First-principles data

Within r²SCAN, In3PbBi [No. 107] is found to have a theoretical energy band gap of 0.0 eV.
Within HSE, KY(SeO3)2 [No. 62] is found to have a theoretical energy band gap of 5.7 eV.
CuZnAl [F-43m] was studied in r²SCAN, where its theoretical energy band gap equals 0.0 eV.
Within G0W0 with spin-orbit coupling, InSiSe3 [No. 148] is found to have a theoretical energy band gap of 1.9 eV.